First-principles data

compound	case	method	remark	result
clean GaAs(001)-c(4×4)β surface	neutral In atom on Ga's site, 1.28 nm² surface cell	r2SCAN+rVV10	this method missed its lab check	segregation energy from the ninth atomic layer to the third atomic layer (negative if favourable) -0.26 eV; segregation energy from the ninth atomic layer to the fifth atomic layer (negative if favourable) -0.05 eV; segregation energy from the ninth atomic layer to the seventh atomic layer (negative if favourable) -0.05 eV
clean GaAs(001)-c(4×4)β surface	neutral Be atom on Ga's site, 1.28 nm² surface cell	HSE06-D3(BJ)//r2SCAN+rVV10	r2SCAN+rVV10 missed its lab check	segregation energy from the ninth atomic layer to the third atomic layer (negative if favourable) -0.34 eV